DFT results

Compound  Space group  System  Theory  Electron affinity [eV]
orthorhombic In2Ga3As2Sb3 (100)  Imm2  slab thickness = 8.6 Å  vdW-DF3-opt1  4.35
orthorhombic NaBi3O4Br2 (110)  Amm2  slab thickness = 5.9 Å  DFT (PBEsol)  2.75
orthorhombic SnGeO4 (100)  Pmmm  slab thickness = 7.6 Å  DFT (PBEsol)  6.16
monoclinic InBr3 (indium tribromide)  C2/m  2D slab, 2-layer  rev-vdW-DF2  4.80